According to r2SCAN, the Y-Sc-Pt compound YScPt2 (space group P4/mmm) has a θD^el of 238.6 K.